First-principles data

| Compound | System | Method | Remark | net reaction energy of the He impact, relaxed slab with He and all ejecta at rest, against the untouched slab and free projectile [eV] |
|---|---|---|---|---|
| clean W(100) surface | one impact of a neutral 15 eV He atom, normal incidence, impact parameter 1.18 Å to a topmost W and 1.37 Å to a second W 1.5 Å below the top, T = 0 K | r2SCAN | not checked against measurements; a longer run might end differently; one trajectory, not a mean; too near zero to tell its sign | 0.28 |